r2SCAN+rVV10 predicts that the reaction [C2H2N3]H* + MoCl5 → [C2H2N3]MoCl4* + HCl at a full inhibitor layer of 1,2,4-triazole (bound by triazole + OH* → C2H2N3* + H2O; 2.7 per nm²), less one molecule per cell, on a-Al2O3 with an OH site density of 7.2 sites/nm² (cell footprint 1.11 nm²) (remark: an unconfirmed saddle; one patch of a glass that a learned potential made; the slab has a lower form) has an interatomic distance between the reacting hydrogen and chlorine atoms at the transition state of 1.45 angstrom, an interatomic distance between the reacting molybdenum and nitrogen atoms at the transition state of 2.27 angstrom, an interatomic distance between the reacting nitrogen and hydrogen atoms at the transition state of 1.50 angstrom and an interatomic distance between the reacting molybdenum and chlorine atoms at the transition state of 2.67 angstrom.
r2SCAN+rVV10 predicts that the reaction O-H* + MoOCl4 → O-MoOCl3* + HCl at a full inhibitor layer of acetic acid (bound by AcOH + OH* → C2H3O2* + H2O; 3.4 per nm²) on a-SiO2 with an OH site density of 4.1 sites/nm² (cell footprint 1.45 nm²) (remark: an unconfirmed saddle; one patch of a glass that a learned potential made; the slab has a lower form) has an interatomic distance between the reacting hydrogen and chlorine atoms at the transition state of 1.48 angstrom, an interatomic distance between the reacting molybdenum and oxygen atoms at the transition state of 2.12 angstrom, an interatomic distance between the reacting oxygen and hydrogen atoms at the transition state of 1.31 angstrom and an interatomic distance between the reacting molybdenum and chlorine atoms at the transition state of 2.70 angstrom.
r2SCAN+rVV10 gives the reaction O-H* + MoO2Cl2 → O-MoO2Cl* + HCl at a full inhibitor layer of ethanol (bound by EtOH + OH* → C2H5O* + H2O; 4.5 per nm²), less one molecule per cell, on hydroxylated monoclinic ZrO2(-111), with 4.5 bridging OH per nm² (1.33 nm² cell) (remark: an unconfirmed saddle) an interatomic distance between the reacting hydrogen and chlorine atoms at the transition state of 2.20 angstrom, an interatomic distance between the reacting molybdenum and oxygen atoms at the transition state of 2.13 angstrom, an interatomic distance between the reacting oxygen and hydrogen atoms at the transition state of 0.98 angstrom and an interatomic distance between the reacting molybdenum and chlorine atoms at the transition state of 3.02 angstrom.
r2SCAN+rVV10 predicts that the reaction O-H* + MoO2Cl2 → O-MoO2Cl* + HCl at a full inhibitor layer of butylphosphonic acid (bound by BuPO3H2 + OH* → PC4H10O3* + H2O; 3.4 per nm²), less one molecule per cell, on a-TiO2 with an OH site density of 4.1 sites/nm² (cell footprint 1.46 nm²) (remark: an unconfirmed saddle; one patch of a glass that a learned potential made; the reference layer relaxed to a lower form) has an interatomic distance between the reacting hydrogen and chlorine atoms at the transition state of 1.38 angstrom, an interatomic distance between the reacting molybdenum and oxygen atoms at the transition state of 1.88 angstrom, an interatomic distance between the reacting oxygen and hydrogen atoms at the transition state of 1.49 angstrom and an interatomic distance between the reacting molybdenum and chlorine atoms at the transition state of 3.61 angstrom.